Simulation summary

| Formula | Space group | System | Method | Calculated electronic band gap [eV] |
|---|---|---|---|---|
| intermetallic Lu<sub>2</sub>PdAg | #123 | at the lattice parameters of Sc<sub>2</sub>PdAg | hybrid DFT (HSE06) | 0.00 |
| SnMgGe<sub>2</sub>O<sub>6</sub> | #146 | - | DD-RSH-CAM | 5.38 |